[LDA] B33 CuZr: average DOS within approximately ±0.2 eV of the Fermi level = 0.960 states/eV per atom, ⟨vF⟩ = 2.369 10⁵ m/s
[r2SCAN] UFeS3 (Cmcm, orthorhombic) (remark: doubtful: it relaxed to a cell whose proportions differ from the given one's by over 8%): net spin moment = 1.20 μB per atom